Calculations on Mg5FeS6 (C2/m) with DFT (r2SCAN) yield a mean Fe-site bond distance (CN = 6) of 2.553 Å.